harmonic transition-state theory on r2SCAN+rVV10//rev-vdW-DF2 predicts that the elementary step BHBr<sub>2</sub>* + * → BBr<sub>2</sub>* + H* on Mo(321) (remark: the same calculation in rev-vdW-DF2 missed its lab check on barriers) has a lg(k<sub>fwd</sub>/s⁻¹) at 200 °C of 8.4, a lg(k<sub>fwd</sub>/s⁻¹) at 300 °C of 9.3, a lg(k<sub>fwd</sub>/s⁻¹) at 400 °C of 9.9, a log10 of the reverse rate constant in s⁻¹ at 300 °C, per site at unit coverages of 9.3 and a reactive sticking coefficient at 300 °C (log10) of 0.0. harmonic transition-state theory on optB88-vdW//rev-vdW-DF2 gives the elementary step SiOH* + * → OH* + Si* on Ru(10-15) (remark: the same calculation in rev-vdW-DF2 missed its lab check on barriers) a lg(k<sub>fwd</sub>/s⁻¹) at 200 °C of 2.5, a lg(k<sub>fwd</sub>/s⁻¹) at 300 °C of 4.3, a lg(k<sub>fwd</sub>/s⁻¹) at 400 °C of 5.5 and a log10 of the reverse rate constant in s⁻¹ at 300 °C, per site at unit coverages of 4.6. harmonic transition-state theory on rev-vdW-DF2 predicts that dissociation of adsorbed cyclo[C(CH<sub>2</sub>CH<sub>3</sub>)CH<sub>2</sub>CH<sub>2</sub>CH<sub>2</sub>CH] into cyclo[C(CH<sub>2</sub>CH<sub>3</sub>)CH<sub>2</sub>CH<sub>2</sub>CHCH]* and H* on Rh(211) (remark: this method missed its lab check on barriers) has a lg(k<sub>fwd</sub>/s⁻¹) at 200 °C of 10.9, a lg(k<sub>fwd</sub>/s⁻¹) at 300 °C of 11.3, a lg(k<sub>fwd</sub>/s⁻¹) at 400 °C of 11.6, a log10 of the reverse rate constant in s⁻¹ at 300 °C, per site at unit coverages of 7.2 and a reactive sticking coefficient at 300 °C (log10) of 0.0.